With PBEsol, we obtain for the band of the bend of SiH bonded to Ge and two Si (mixed with the bend of SiH bonded to three Si; 2 modes per cell) at the reacting site after the step SiH2Cl2(g) → SiHCl2* + H* (at two bonded surface atoms (bare Ge and bare Ge)) on Si(110) surface with all other sites capped by H (1.3 nm² cell) (remark: not checked against measurements; the product may have lower forms; rough, from few k-points) an absolute IR intensity A per cell (E ∥ surface, both directions summed) of 540 km/mol. With r2SCAN+rVV10, we obtain for the band of the symmetric N-H stretch of weakly hydrogen-bonded NH2 bonded to Si (2 modes per cell) at the reacting site before the step N-H* + SiH3(NiPr2) → N-SiH3* + HNiPr2 on β-Si₃N₄(0001) surface terminated with 6.0 NH₂ and 6.0 NH per nm² (1.5 nm² cell) (remark: not checked against measurements) an out-of-plane IR intensity per cell of 0.0 km/mol. With rev-vdW-DF2, we obtain for the band of the O-H stretch of hydrogen-bonded OH bonded to Si (the lower in wavenumber of 2 such; one mode per cell) at the reacting site before the step O-SiHCl2* + H2O → O-SiHCl(OH)* + HCl (earlier: SiHCl3 binds at O-H and loses Cl as HCl) on amorphous SiO2 with 4.1 OH per nm² (1.5 nm² cell) (remark: not checked against measurements; one small patch, and a learned potential made the glass) an out-of-plane IR intensity per cell of 0.0 km/mol. Calculations on the band of the rock of CH3 bonded to C (mixed with the twist of CH2 bonded to C and Zn; wag of CH2 bonded to C and Zn; the lower in wavenumber of 2 such; 2 modes per cell) at the reacting site after the step O-H* + ZnEt2 → O-ZnEt* + C2H6 on hydroxylated (1̄11) surface of monoclinic HfO₂ with 2.3 terminal OH/nm² and 2.3 bridging OH/nm² (1.3 nm² cell) with rev-vdW-DF2 (remark: not checked against measurements; the product may have lower forms) yield an out-of-plane IR intensity per cell of 1.2 km/mol.